First-principles data

TiN(100) on a Sr3As4(010) substrate / r2SCAN+rVV10 with HSE06 band edges (remark: this method failed a lab check: a barrier's change between two metals on one substrate) / electron Schottky barrier: 0.07 eV / hole Schottky barrier: 1.06 eV
α-FeSi2 on a Si(111) substrate, with interfacial Al / r2SCAN with HSE06 band edges (remark: this method failed its lab check) / electron Schottky barrier: 0.66 eV / hole Schottky barrier: 0.46 eV